First-principles data

r2SCAN predicts that AgCsF6Se (#149) (remark: doubtful) has an electron effective mass of 1.53 mₑ.
PBEsol predicts that RbAuSe2 (P4/mbm) has an electron effective mass of 0.60 mₑ.
PBEsol predicts that MgPb4Se5 (#166) has an electron effective mass of 0.21 mₑ.
rVV10 gives Bi2Ge2S5 (#164) an electron effective mass of 0.22 mₑ.
r2SCAN predicts that Cd2GaNaS2Se2 (#42) has an electron effective mass of 0.18 mₑ.
HSE06 predicts that Al7AsInN5P2 (#6) has an electron effective mass of 0.28 mₑ.
vdW-DF3-opt2 predicts that Cs2MgC2O6 (R-3m) has an electron effective mass of 0.81 mₑ.
PBEsol gives Ga5P3Se3 (#25) an electron effective mass of 0.20 mₑ.
r²SCAN+SOC gives ordered MgS0.25Te0.75 (#8) an electron effective mass of 0.24 mₑ.
PBEsol predicts that LiCuInAlTe3S (P1) has an electron effective mass of 0.16 mₑ.
PBEsol predicts that Hg2MgPbTe4 (#82) has an electron effective mass of 0.30 mₑ.
TASK predicts that cesium orthoborate (#176) has an electron effective mass of 1.38 mₑ.